DFT results

Ni6HfGe4 [P-6m2], Fe substituting for Ni (11-fold site), 1 in 18 / r2SCAN / lattice constant a: 6.746 Å / lattice constant c: 3.616 Å / mean distance from the doped site to its 11 nearest neighbours: 2.577 Å / change in volume per atom: -0.160 %